Computed values

r²SCAN+D3(BJ)-ATM gives the hexagonal Mg3Y3RhPd2 (10-10) surface [P-62m] (6.3 Å film) (remark: doubtful) a density of states within about 0.2 eV of the Fermi energy of 0.661 states/eV per atom.

DFT-HSE06 predicts that rhombohedral NaAuBr2 [R-3m] has a calculated energy gap of 4.14 eV.

PBEsol+D3 predicts that the Ba_La (q = 0) defect in monoclinic BaLaAuTe3 [P2_1/m] (24-atom cell, from the pure elements) (remark: doubtful: it includes the strain energy of another functional's geometry) has a defect formation enthalpy ΔHf of 0.76 eV.

In experiments on undoped Gd2O3 (bixbyite, Ia-3), the band gap is 5.3 eV. DFT-HSE06 gives the Er_Gd defect (site 2 of 2) in cubic Gd2O3 [Ia-3] (1 in 16) (remark: doubtful) a calculated max. energy gap near EF of 5.109 eV.